Calculated properties

zincite (ZnO), nitrogen–nitrogen complex (NO–NO), charge -1, spin 1/2, about Cs symmetry, nucleus: Zn with 2 N at 1.95 to 1.96 Å and 2 O at 2.01 Å, 1.95 Å from the atom with the most spin; DD-PBE0 on HSE06 geometries (remark: the isotropic part lacks core polarization); ⁶⁷Zn Fermi contact parameter a -99.6 MHz; Zn-67 anisotropic HFCC A_dip (A∥ = A_iso + 2A_dip) 10.6 MHz
InGaZnO4 (space group P2/m, monoclinic), hydrogen–vacancy complex (H_i–V_In), Ga and Zn ordered in rows, charge -1, spin 1/2, on the In site with 6 O at a mean 2.19 Å, about Cs symmetry, nucleus: Zn with 5 O at 1.97 to 2.20 Å, 2.02 Å from the atom with the most spin; r2SCAN on HSE06 geometries (remark: the isotropic part lacks core polarization); ⁶⁷Zn Fermi contact parameter a -27.0 MHz; Zn-67 anisotropic HFCC A_dip (A∥ = A_iso + 2A_dip) 4.22 MHz